r²SCAN on HSE06 geometries predicts that the Ti–Hf complex (TiAl–HfAl) in AlN (charge 0, spin 1, about C1 symmetry, nucleus: Ti with 4 N at 1.99 to 2.11 Å, part of the defect and with the most spin) (remark: transition-metal guests' couplings missed their lab check; the orbital term is left out, and may be large; in a test radical the isotropic part was over 25% off the all-electron value) has a dipolar hyperfine constant T for ⁴⁷Ti (A∥ = a_iso + 2T) of -6.83 MHz.